Simulation summary

* HfZrTi2Si2Ge2 in Pm, 1 + 1 superlattice: PET-OMAD-S (machine-learned potential) atomic volume 16 Å³/atom
* lanthanum scandium niobium oxide (LaScNb2O8) in Cm: SevenNet-l3i5 (machine-learned potential) atomic volume 14 Å³/atom
* silver tantalum niobium oxide (Ag2TaNbO6) in R32, periodic 2/2 multilayer: PBEsol atomic volume 12 Å³/atom
* In3AlPNSb2 in Pmm2, periodic 2/2 multilayer: PBEsol atomic volume 25 Å³/atom